DFT results

formula  space group  system  method  remark  result
BaTeF  C2/m, monoclinic  at 300 K  r2SCAN+rVV10  -  κL along a 2.0 W m⁻¹ K⁻¹; lattice thermal conductivity along the b axis 2.3 W m⁻¹ K⁻¹; c-axis lattice thermal conductivity 1.2 W m⁻¹ K⁻¹
α-Ta5Si3  I4/mcm  at 600 K  r2SCAN  metallic, and in good metals electrons carry most of the heat; by r2SCAN, their part is 9.9 W/(m K) at 300 K; the lattice part leaves out scattering by electrons, so may be too high  phonon thermal conductivity 5.9 W m⁻¹ K⁻¹; monoisotopic lattice thermal conductivity 6.0 W m⁻¹ K⁻¹; κ_lat (grain size 100 nm) 4.0 W m⁻¹ K⁻¹; thermal diffusivity α (lattice only) 2.3 mm²/s; isochoric heat capacity per unit volume 2.55 MJ/(m³ K); heat-capacity-weighted mean anharmonic linewidth relative to frequency (%) 1.5